Pd<sub>3</sub>Ge in Pm-3m by r2SCAN (remark: without LO-TO splitting) -> ω<sub>max</sub>(Γ) 221 cm^-1
ordered In<sub>0.25</sub>Al<sub>0.75</sub>As in Pmm2, lattice parameters set to InAl<sub>3</sub>P<sub>4</sub> values by r²SCAN+D3(BJ)-ATM (remark: without LO-TO splitting) -> ω<sub>max</sub>(Γ) 428 cm^-1
BaPtZnIn in R3m, uniaxially strained by +1.5% along [0001], zero transverse strain by PBEsol (remark: without LO-TO splitting) -> ω<sub>max</sub>(Γ) 187 cm^-1
Sc<sub>2</sub>RuIr in P4/mmm by PET-OMAD-S (machine-learned potential) (remark: without LO-TO splitting) -> ω<sub>max</sub>(Γ) 331 cm^-1